Computed values

Compound, Symmetry, Theory, Result
CsTl3Br4, "Cmmm, orthorhombic", r2SCAN+rVV10, average volume of cesium atoms by Bader partitioning 38.2 Å^3; average volume of thallium atoms by Bader partitioning 34.2 Å^3; average volume of bromine atoms by Bader partitioning 41.5 Å^3
CaNi4Bi12, "Im-3, cubic", r2SCAN+rVV10, average volume of calcium atoms by Bader partitioning 16.1 Å^3; average volume of nickel atoms by Bader partitioning 14.8 Å^3; average volume of bismuth atoms by Bader partitioning 30.7 Å^3
Zr4Ru5In, P4/mmm, DFT-r2SCAN, average volume of zirconium atoms by Bader partitioning 12.9 Å^3; average volume of ruthenium atoms by Bader partitioning 20.9 Å^3; average volume of indium atoms by Bader partitioning 16.0 Å^3
NbRh4Pt4, I4/mmm, DFT-r2SCAN, average volume of niobium atoms by Bader partitioning 11.1 Å^3; average volume of rhodium atoms by Bader partitioning 14.1 Å^3; average volume of platinum atoms by Bader partitioning 16.3 Å^3
spinel Sn3N4, "Fd-3m, cubic", DFT-r2SCAN, average volume of tin atoms by Bader partitioning 12.2 Å^3; average volume of nitrogen atoms by Bader partitioning 13.9 Å^3
Na5ErMo4O16, I41/a, DFT-r2SCAN, average volume of sodium atoms by Bader partitioning 8.8 Å^3; average volume of erbium atoms by Bader partitioning 12.2 Å^3; average volume of molybdenum atoms by Bader partitioning 10.2 Å^3; average volume of oxygen atoms by Bader partitioning 16.5 Å^3
WCr5Ir6, "P2/m, monoclinic", DFT-r2SCAN, average volume of tungsten atoms by Bader partitioning 12.9 Å^3; average volume of chromium atoms by Bader partitioning 9.6 Å^3; average volume of iridium atoms by Bader partitioning 17.7 Å^3
Ba3ScTe5, "P6_3/mcm, hexagonal", r2SCAN+rVV10, average volume of barium atoms by Bader partitioning 27.7 Å^3; average volume of scandium atoms by Bader partitioning 11.8 Å^3; average volume of tellurium atoms by Bader partitioning 42.6 Å^3
SrMgPd5P2, P4/mmm, DFT-r2SCAN, average volume of strontium atoms by Bader partitioning 15.9 Å^3; average volume of magnesium atoms by Bader partitioning 5.7 Å^3; average volume of palladium atoms by Bader partitioning 18.5 Å^3; average volume of phosphorus atoms by Bader partitioning 16.4 Å^3
CaRu2Ga2B, P4/mmm, DFT-r2SCAN, average volume of calcium atoms by Bader partitioning 13.5 Å^3; average volume of ruthenium atoms by Bader partitioning 18.4 Å^3; average volume of gallium atoms by Bader partitioning 17.8 Å^3; average volume of boron atoms by Bader partitioning 9.5 Å^3
RbNb3O8, "Pmmn, orthorhombic", DFT-r2SCAN, average volume of rubidium atoms by Bader partitioning 27.5 Å^3; average volume of niobium atoms by Bader partitioning 9.7 Å^3; average volume of oxygen atoms by Bader partitioning 16.4 Å^3
Y4RuPd3, "P4/mmm, tetragonal", DFT-r2SCAN, average volume of yttrium atoms by Bader partitioning 15.2 Å^3; average volume of ruthenium atoms by Bader partitioning 26.4 Å^3; average volume of palladium atoms by Bader partitioning 26.6 Å^3
AgRe2O8, "P-1, triclinic", r2SCAN+rVV10, average volume of silver atoms by Bader partitioning 14.7 Å^3; average volume of rhenium atoms by Bader partitioning 12.0 Å^3; average volume of oxygen atoms by Bader partitioning 16.8 Å^3
Pd13Au3, "Amm2, orthorhombic", DFT-r2SCAN, average volume of palladium atoms by Bader partitioning 15.1 Å^3; average volume of gold atoms by Bader partitioning 17.0 Å^3
Sr2YCu3O6, P4/mmm, r2SCAN+U, average volume of strontium atoms by Bader partitioning 17.7 Å^3; average volume of yttrium atoms by Bader partitioning 11.7 Å^3; average volume of copper atoms by Bader partitioning 13.8 Å^3; average volume of oxygen atoms by Bader partitioning 12.8 Å^3
GdVOSe2, "C2/m, monoclinic", DFT-r2SCAN, average volume of gadolinium atoms by Bader partitioning 15.7 Å^3; average volume of vanadium atoms by Bader partitioning 10.1 Å^3; average volume of oxygen atoms by Bader partitioning 12.4 Å^3; average volume of selenium atoms by Bader partitioning 26.4 Å^3